Calculated properties

When La4Au5Ge2 [P2/m] is calculated with r²SCAN, the field gradient Vzz (Ge) is -6.34 ×10²¹ V/m², the field gradient's asymmetry (Ge) is 0.64, the quadrupole coupling size (Ge) is 30.0 MHz and the highest NQR line (Ge) is 4.83 MHz.
When MnPdCu2 [Pmmn] is calculated with r²SCAN, the magnetic moment is 1.1 μB/atom.